Calculated properties

Calculations on Rb$_3$Fr$_2$H$_5$ (No. 12) with r2SCAN+rVV10 yield a ⟨q$_{Bader}$⟩(Fr) of 0.76 e, a ⟨q$_{Bader}$⟩(Rb) of 0.77 e and a ⟨q$_{Bader}$⟩(H) of -0.76 e.
Calculations on Y3Pd7Ga4 (C2/m) with DFT (r2SCAN) yield a ⟨q$_{Bader}$⟩(Y) of 1.76 e, a ⟨q$_{Bader}$⟩(Pd) of -0.80 e and a ⟨q$_{Bader}$⟩(Ga) of 0.08 e.